| Crystal | Symmetry | System | Theory | Remark | Result | expt. |
|---|---|---|---|---|---|---|
| CdZnF4 | - | sheet, +3.6% uniaxial strain along a shortest lattice vector, other dimensions held | PBEsol | - | CBM depth below vacuum 4.78 eV | - |
| BiSbSe₂Te | - | freestanding sheet, ε_xx = +4%, other strain components zero, x ∥ shortest lattice vector | RPBE | - | IP 5.36 eV | - |
| cubic ZrO2 | Fm-3m | - | HSEsol | - | computed energy gap 4.98 eV | band gap = 5.8 eV (cubic fluorite, indirect) |
| Na₃BiMn₂O₆ | Fddd, orthorhombic | - | r2SCAN | - | magnetization M 0.00 μB per atom | - |
| 3R-molybdenum disulphide | R3m, rhombohedral | +0.8% strain applied along the [112̄0] axis | non-SCC DFTB+LJ (tight binding) | doubtful | effective mass of electrons 0.88 m₀ | MoS2 (P63/mmc): electron mass = 0.85 m_e (approximate, electron-doped surface layer, density of order 1e13 cm-2, ARPES) |
| Pb₂SeS | P4/mmm, tetragonal | +0.8% strain applied along the [001] axis | CHGNet 0.3.0 (machine-learned potential) | - | energy relative to the unstrained structure 0.082 meV per atom; axial stress under uniaxial loading (tensile positive) 0.105 GPa | - |
| In₅GaSbAs₅ | Cm, monoclinic | - | MACE-MPA-0 (machine-learned potential) | - | frequency of the lowest Γ-point optical mode (negative values denote imaginary frequencies) 42.21 cm⁻¹ | - |
| InGa₅PAs₅ | Cm, monoclinic | ε_biax = +3% in the (010) plane | MACE-MPA-0+D3(BJ) (machine-learned potential) | - | cell volume per atom 24.3 Å3/atom | - |
| W₃MoGeSi₇ | Imm2, orthorhombic | ε_biax = +2.4% in the (001) plane | PBEsol | - | d_max from W to its first coordination shell 2.693 Å; lattice strain perpendicular to the (001) planes -0.794 % | - |
| YRh₃C | Pm3̄m, cubic | -1.5% strain applied along the [111] axis | r2SCAN+D3(BJ) | - | frequency of the lowest Γ-point optical mode (negative values denote imaginary frequencies) 82.64 cm⁻¹ | - |
| Ni3Cd3AlAs | Pmm2 | - | SevenNet-0 (machine-learned potential) | - | frequency of the lowest Γ-point optical mode (negative values denote imaginary frequencies) 38.92 cm⁻¹ | - |
| niobium diselenide | - | freestanding sheet, in-plane uniaxial ε = +2.4%, ⊥ shortest lattice translation, other dimensions kept constant | PET-MAD-S 1.6 (machine-learned potential) | - | energy relative to the unstrained structure 4.009 meV per atom; 2D uniaxial stress σ (positive in tension) 1.507 N/m | - |
| Y₅Pb₃ | P6₃/mcm, hexagonal | ε_biax = +2% in the (101̄0) plane | r2SCAN | - | computed energy gap 0.00 eV | - |
| WVS₄ | P6̄m2, hexagonal | - | LDA | - | density of states N(E) averaged over approximately E_F ± 0.2 eV 0.499 states/eV per atom; maximum local spin moment 0.000 μB | - |
| InAl₃O₆ | Cm, monoclinic | - | mBJ | - | directionally averaged hole effective mass (harmonic mean) 3.422 m₀ | - |
| Ge₂SbS₂I₃ | Cmcm, orthorhombic | - | TASK | doubtful | directionally averaged hole effective mass (harmonic mean) 2.164 m₀ | - |
| cadmium(II) fluoride | P4₂/mnm, tetragonal | - | revPBE | - | frequency of the lowest Γ-point optical mode (negative values denote imaginary frequencies) -30.12 cm⁻¹ | - |
| WIrO6 | P4/mmm | -1% biaxial strain in the (100) plane | LDA | - | computed energy gap 0.00 eV | - |
| MgZnCl₄ | P2/m, monoclinic | - | GW (G0W0 from PBE) | - | computed minimum vertical band gap 6.512 eV | - |
| monoclinic double perovskite barium neodymium niobate | C2/m, monoclinic | - | PBEsol | doubtful | effective mass of electrons 4.52 m₀ | - |
| Fe₂Co₂PtNi | P4mm, tetragonal | +3.6% biaxial strain in (001), no Poisson relaxation | PBE | doubtful: the k-mesh, or the interpolation on it, may be too coarse | density of states N(E) averaged over approximately E_F ± 0.2 eV 0.739 states/eV per atom; spin polarization near the Fermi level -57.09 % | - |
| Li₂VNbO₆ | R3̄, rhombohedral | - | PBEsol | - | frequency of the lowest Γ-point optical mode (negative values denote imaginary frequencies) -331.6 cm⁻¹ | - |
| Pb₂Zn₂S₃Se | P3m1, trigonal | - | PBEsol | - | computed energy gap 0.63 eV | - |
| RhCo₂Ni | P3m1, trigonal | - | PBE | - | mass per unit volume 9.732 g/cc; average nearest-neighbor distance ⟨d_NN⟩ 2.492 Å; cell length a 2.592 Å; length of lattice vector c 8.194 Å; avg. NN distance at the Rh site (12 neighbors) 2.602 Å | - |
| Co2GeSi | P21/m | - | optB86b-vdW | - | cell volume per atom 12.4 Å3/atom | - |
| Fe₃CoPtNi | P4mm, tetragonal | ε_biax = -1% in the (001) plane | revPBE | - | density of states N(E) averaged over approximately E_F ± 0.2 eV 0.899 states/eV per atom; spin polarization near the Fermi level -64.69 %; maximum local spin moment 2.777 μB | - |
| Sc2YGaAs4 | Pmmm | at 5 GPa | PBE | - | density of states N(E) averaged over approximately E_F ± 0.2 eV 0.203 states/eV per atom | - |
| PbSiGe₂ | R3m, rhombohedral | -2% strain applied along the [11̄00] axis | PBEsol | - | cell length a 4.108 Å; length of lattice vector c 20.89 Å; mass per unit volume 6.128 g/cc; average nearest-neighbor distance ⟨d_NN⟩ 2.471 Å; minimum first-shell distance around Ge 2.382 Å; d_max from Ge to its first coordination shell 2.736 Å | - |
| Sc₂Ta₂Al₃ | P6/mmm, hexagonal | ε_biax = -1% in the (0001) plane | PBEsol | - | lattice strain perpendicular to the (0001) planes 0.445 % | - |
| TaPdGe | P4/nmm, tetragonal | fixed VPdGe cell | rSCAN | - | density of states N(E) averaged over approximately E_F ± 0.2 eV 0.545 states/eV per atom | - |
| GeSi2 | I-4m2 | +1% uniaxial strain along [001] | PET-OMAD-S (machine-learned potential) | - | cell volume per atom 20.9 Å3/atom | - |
| BaCaF₂Cl₂ | R3m, rhombohedral | - | SevenNet-l3i5 (machine-learned potential) | - | bulk elastic modulus 33 GPa | - |